Calculations on Tl<sub>2</sub>VI<sub>5</sub>Br in I4mm, #107 with r2SCAN yield a density of 5.899 g cm⁻³, a mean nearest-neighbour (NN) spacing of 2.893 angstrom, an a of 8.408 angstrom, a lattice parameter c of 9.351 angstrom and an average distance from the Tl site to its 12 nearest neighbors of 3.927 angstrom.
With r2SCAN, we obtain for NbPt<sub>6</sub>Zn in P4/mmm, #123 a density of 18.10 g cm⁻³, a mean nearest-neighbour (NN) spacing of 2.771 angstrom, an a of 3.955 angstrom, a lattice parameter c of 7.793 angstrom and an average distance from the Nb site to its 12 nearest neighbors of 2.776 angstrom.
With r2SCAN, we obtain for Nb<sub>2</sub>MoRu in P4/mmm, #123 a density of 9.778 g cm⁻³, a mean nearest-neighbour (NN) spacing of 2.759 angstrom, an a of 3.194 angstrom, a lattice parameter c of 6.375 angstrom and an average distance from the Ru site to its 14 nearest neighbors of 2.953 angstrom.
With r2SCAN, we obtain for Fe<sub>13</sub>Ge<sub>3</sub> in Pm-3m, #221 (-1.5% uniaxial strain along [110]) a density of 8.159 g cm⁻³, a mean nearest-neighbour (NN) spacing of 2.477 angstrom, a smallest first-neighbour distance of iron of 2.456 angstrom, a largest Fe–ligand distance in the first coordination shell of 2.544 angstrom and a mean strain normal to the load axis of 0.725 %.
With r2SCAN, we obtain for CuCdSn<sub>4</sub>O<sub>6</sub> in Pm, #6 a density of 5.790 g cm⁻³, a mean nearest-neighbour (NN) spacing of 2.087 angstrom, an a of 5.666 angstrom, a cell length b of 3.981 angstrom, a lattice parameter c of 9.502 angstrom and a conventional-cell β of 92.18 deg.
With HSE06, we obtain for LiCa<sub>4</sub>TaNb<sub>2</sub>O<sub>12</sub> in I4/mmm, #139 a density of 4.850 g cm⁻³, a mean nearest-neighbour (NN) spacing of 2.109 angstrom, an a of 7.917 angstrom, a lattice parameter c of 7.931 angstrom and an average distance from the Ca site to its 12 nearest neighbors of 2.801 angstrom.
Calculations on Nb<sub>5</sub>Ta in P-62m, #189 with r2SCAN yield a density of 9.631 g cm⁻³, a mean nearest-neighbour (NN) spacing of 2.851 angstrom, an a of 4.959 angstrom, a lattice parameter c of 5.225 angstrom and an average distance from the Nb site to its 12 nearest neighbors of 2.978 angstrom.
Calculations on Ba<sub>2</sub>Ni<sub>4</sub>In<sub>3</sub>Ga in P-4m2, #115 with PBEsol yield a density of 7.314 g cm⁻³, a mean nearest-neighbour (NN) spacing of 2.724 angstrom, an a of 4.558 angstrom, a lattice parameter c of 10.09 angstrom and an average first-shell bond length around the Ni site of 2.582 angstrom.